Simulation summary

α-cristobalite SiO2(101) with 4.9 single silanols per nm², those unreacted O-H bonds that were held in place (3 per cell) around the step O-SiMe3* + SiCl4 → O-SiCl3* + SiMe3Cl (earlier: SiMe3(NMe2) binds at O-H and loses NMe2 as HNMe2), 1.6 nm² cell
functional: finite-field PBEsol
remark: not checked against measurements; the product may have lower forms; each bond is taken as a local mode
integrated molar absorption coefficient summed over their IR stretching bands (after the step, field normal to the surface): 30 km/mol

(-111) facet of monoclinic HfO2 hydroxylated to 2.3 terminal and 2.3 bridging OH sites per nm², those unreacted O-H bonds that were held in place (3 per cell) around the step O-H* + MoO2Cl2 → O-MoO2Cl* + HCl, lateral cell size 1.3 nm²
functional: finite-field PBEsol
remark: not checked against measurements; the product may have lower forms; each bond is taken as a local mode
integrated molar absorption coefficient summed over their IR stretching bands (after the step, field normal to the surface): 48 km/mol